Calculated properties

When a sheet of TaS2 (two layers, turned 180°, S over Ta) is calculated with LDA, the work function is 6.2 eV.
When a sheet of C (parallel bilayer, C-on-C stacking) is calculated with PBE, the work function is 4.3 eV.
We ran PBE+D3(BJ) on a sheet of HfSTe (bilayer, one layer rotated by 180°, S directly above Hf) (remark: doubtful) and found that its work function is 4.6 eV.
When a sheet of TiSe2 (two layers, parallel, Se over Se) is calculated with rev-vdW-DF2, the work function is 5.5 eV.
When a sheet of NbSe2 (niobium selenide) (2L, θ = 180°, Se atop Se) is calculated with rev-vdW-DF2, the work function is 5.8 eV.